HSE06 predicts that the Fe_Ga–Mg_Ga center in GaN (charge -1, spin 5/2, about Cs symmetry, nucleus: N with 2 Ga at 1.91 Å, 1 Fe at 1.92 Å and 1 Mg at 2.04 Å, 1.92 Å from the atom with the most spin) has an isotropic ¹⁴N hfcc of 5.19 MHz, a ¹⁴N anisotropic hyperfine constant b (A∥ = a + 2b) of 0.83 MHz, a ¹⁴N NQCC of -1.43 MHz, a η of 0.69, a net unpaired spin inside the atomic Voronoi polyhedron of 0.211 electrons and a s-projected spin magnetization within the atom's PAW sphere of 0.010 electrons.
DD-PBE0 on HSE06 geometries predicts that Li on Al's site next to Sc on Al's site in wurtzite AlN in P63mc (charge +1, spin 3/2, about Cs symmetry, nucleus: N with 2 Al at 1.86 Å, 1 Li at 1.99 Å and 1 Sc at 2.03 Å, 3.28 Å from the atom with the most spin) has an isotropic ¹⁴N hfcc of 6.26 MHz, a ¹⁴N anisotropic hyperfine constant b (A∥ = a + 2b) of 3.05 MHz, a ¹⁴N NQCC of 1.73 MHz and a net unpaired spin inside the atomic Voronoi polyhedron of 0.264 electrons.
HSE06 predicts that Mn on B's site in BN in F-43m (charge 0, spin 2, about D2d symmetry, nucleus: N with 4 B at 1.56 to 1.58 Å, 3.01 Å from the atom with the most spin, mean of 12 alike) (remark: the ground state is unsure) has an isotropic ¹⁴N hfcc of 0.17 MHz, a ¹⁴N anisotropic hyperfine constant b (A∥ = a + 2b) of 0.21 MHz, a ¹⁴N NQCC of 0.26 MHz, a η of 0.56, a net unpaired spin inside the atomic Voronoi polyhedron of 0.003 electrons and a PAW-sphere p spin population of the atom of 0.002 electrons.